Calculated properties

| formula | system | theory | remark | segregation energy from substitutional solution in bulk molybdenum (negative when the solute is bound) [eV] |
|---|---|---|---|---|
| Pd at the Σ11 (332)[1-10] symmetric tilt grain boundary in bcc Mo | substituting for Mo 1.9 Å from the boundary plane, one solute atom per 0.93 nm² | r2SCAN | this method missed its lab check | -1.14 |